Simulation summary

Calculations on CdHgTe2 [Pnma] with HSE12s yield a calculated lowest direct bandgap of 1.055 eV.
With r2SCAN, we obtain for an Au2AgZn(11-20) slab [R-3m] (5.8 Å film) an E_vac − E_F of 4.47 eV.
With BEEF-vdW, we obtain for a PtPd8(001) slab [I4/mmm] (3.9 Å film) (remark: doubtful: it includes the strain energy of another functional's geometry) a surface energy per unit area of 1.51 J m⁻².
With PBEsol, we obtain for an As-for-vanadium substitution (As_V) in L12 VCo3 (1 in 8) a ΔE_sub of 0.59 eV.
With HSE06, we obtain for Sc4Ag2ZnCd [C2/m] a DOS within ~0.4 eV of E_F of 0.551 states/eV per atom.
With PBEsol, we obtain for a S-for-O substitution (S_O) in VO2(R) (1 in 16) a DOS within ~0.4 eV of E_F of 0.540 states/eV per atom, a degree of spin polarisation around E_F of 65.43 %, a net spin magnetisation per cell of 7.767 μ_B and a largest local spin magnetic moment μ_spin of 0.929 μ_B.
Calculations on Ba2ZnSn [Fm-3m] with MACE-MPA-0+D3(BJ) (machine-learned potential) yield a G_VRH of 18.22 GPa, a VRH Young's modulus of 45.10 GPa, an elastic modulus C11 of 46.84 GPa, an elastic modulus C12 of 19.63 GPa, an elastic modulus C44 of 22.15 GPa and a VRH Poisson's ratio of 0.238.
With BEEF-vdW, we obtain for a HfZr4Zn(110) slab [P4/mmm] (8.9 Å film) a calculated band gap of 0.00 eV.
With HSEsol, we obtain for K3Ag3Os3I2Cl16 [P1] (close pair) a calculated largest energy gap near the Fermi level of 1.502 eV, a calculated HOMO-LUMO energy gap ΔE_HL of 1.128 eV, a net spin magnetisation per cell of 6 μ_B and a largest local spin magnetic moment μ_spin of 1.334 μ_B.
With PBEsol, we obtain for K2PtI4 [P4/mmm] a formation energy per atom of -1.05 eV/atom.
Calculations on a Cu3Si(111) slab [Pm-3m] (4.2 Å film) with LDA yield a DOS within ~0.2 eV of E_F of 0.448 states/eV per atom.
With r2SCAN, we obtain for Sr2Mn2OSe2F2 [I4/mmm] a largest local spin magnetic moment μ_spin of 4.133 μ_B.
Calculations on a CdHgS2(100) slab [Pna2_1] (10.8 Å film) with r2SCAN yield a surface energy per unit area of 0.31 J m⁻².
With HSE06, we obtain for a Sn-for-Al substitution (SnAl) in Nb4AlC2 [Cmcm] (1 in 4) a DOS within ~0.4 eV of E_F of 0.341 states/eV per atom.
With r2SCAN+rVV10, we obtain for an Al-for-Ga substitution (AlGa) (site 1 of 6) in InGa6P7 [R3m] (1 in 18) a calculated largest energy gap near the Fermi level of 1.540 eV and a calculated HOMO-LUMO energy gap ΔE_HL of 1.540 eV.
Calculations on a BeZnTe2(110) slab [I-42d] (6.2 Å film) with WC yield a valence band maximum below the vacuum level of 5.44 eV.
Calculations on an O-for-N substitution (ON) (next to 4 Sc and 2 Y) in Y2Sc5AlN8 [C2/m] (1 in 16) with r2SCAN+D3(BJ) (remark: doubtful: it includes the strain energy of another functional's geometry) yield a ΔE_sub of -3.15 eV.
Calculations on a Ni-for-Au substitution (NiAu) in HfAuIn [P-6m2] (1 in 12) with r2SCAN+rVV10 (remark: doubtful: the cells may differ in a second way, such as a distortion that only some of them made, so their differences needn't come from the stated change) yield a ΔE_sub of 0.38 eV.
Calculations on a Ga-for-N substitution (GaN) in CuBC4N4 [P-43m] (1 in 16) with PBEsol+SOC yield a net spin magnetisation per cell of 2 μ_B, a largest local spin magnetic moment μ_spin of 0.767 μ_B and a highest atom-resolved orbital moment m_L in absolute value of 0.002 μ_B.
With optB88-vdW+SOC, we obtain for Zr2ScIr6Co3 [C2/m] a net spin moment of 0.11 μB/atom.
Calculations on a Ga-for-Zn substitution (GaZn) in Sr4Zn [I4/mmm] (1 in 5) with r2SCAN yield a DOS within ~0.4 eV of E_F of 1.020 states/eV per atom.
Calculations on a Nb4V2C3(10-10) slab [P31m] (9.1 Å film) with HSE06 (remark: doubtful: it includes the strain energy of another functional's geometry) yield a surface energy per unit area of 3.26 J m⁻².
Calculations on an Y-for-Sr substitution (YSr) in BaSrMnO4 [I4mm] (1 in 4) with PBEsol yield a ΔE_sub of -1.56 eV.
Calculations on the (010) surface of VNiGe [P21/m] (10.1 Å film) with LDA yield a DOS within ~0.2 eV of E_F of 0.789 states/eV per atom.
Calculations on a F-for-O substitution (FO) (next to 4 La) in pyrochlore La2Ir2O7 (1 in 28) with PBEsol yield a ΔE_sub of 0.02 eV.
With r2SCAN, we obtain for a SrCuBi(11-20) slab [P-6m2] (18.2 Å film) a surface energy per unit area of 0.75 J m⁻².
Calculations on K2MnI5 [I4mm] with r2SCAN+rVV10 yield a CBM effective mass of 0.80 mₑ.
With PBEsol, we obtain for a P-for-S substitution (PS) in AgSbS [Pnma] (1 in 8) a ΔE_sub of 0.86 eV.
Calculations on BeSnSb2 [I-42d] with GW (G₀W₀@r2SCAN) yield a calculated band gap of 0.55 eV.
With HSE06, we obtain for La2Ni3Pd3Au [Cm] a V/N of 17.4 Å3/atom.
Calculations on a neutral Sn antisite on the Se site (SnSe) (site 3 of 3) in Pb5SnS3Se3 [Pm] (24-atom cell, from the pure elements) with PET-OMAD-S (machine-learned potential) yield a formation energy of 2.16 eV.
Calculations on a neutral native Ba interstitial (Ba_i) in Ba2SrCaSe4 [P2/m] (32-atom cell, from the pure elements) with PBEsol+D3 (remark: doubtful: it includes the strain energy of another functional's geometry) yield a formation energy of 1.78 eV.